{"formula": "Ti3Cu2O8", "sg": "C2/m", "xc": "PBEsol", "formation energy per atom [eV per atom]": -2.28}
{"formula": "NiMoNb2", "sg": "Fm-3m", "xc": "RPA@r2SCAN", "remark": "doubtful: it includes the strain energy of another functional's geometry", "formation energy per atom [eV per atom]": -0.03}
{"formula": "In5AlCu2P4S4", "sg": "I-42m", "xc": "MACE-MPA-0 (machine-learned potential)", "formation energy per atom [eV per atom]": -0.39}
{"formula": "C20H46N2O2Zn2", "sg": "P-1", "xc": "SevenNet-l3i5+D3(BJ) (machine-learned potential)", "formation energy per atom [eV per atom]": -0.22}